Computed values

When orthorhombic Mg$_{2}$GeS$_{4}$ in Pnma, #62 is calculated with r2SCAN+rVV10, harmonic, the square root of the one-axis MSD of germanium atoms at 298 K from vdW-corrected r²SCAN is 0.085 Å.